Calculated properties

tin carbide Sn7C (Pmm2, orthorhombic), +1.5% axial strain in the [001] direction by HSE → density of states within about 0.2 eV of the Fermi level 0.095 states/eV per atom, energy relative to the unstrained cell 1.266 meV/atom, uniaxial stress, positive in tension 0.921 GPa
LaTlS2 (R-3m) by r²SCAN → lowest optical phonon at the zone centre (negative if imaginary) 41.80 cm⁻¹, mean lattice thermal conductivity at 300 K 1.496 W/(m K), lattice thermal conductivity across the c axis at 300 K 1.794 W/(m K), lattice thermal conductivity along the c axis at 300 K 0.900 W/(m K), mean lattice thermal conductivity at 300 K with a single isotope of each element 1.500 W/(m K)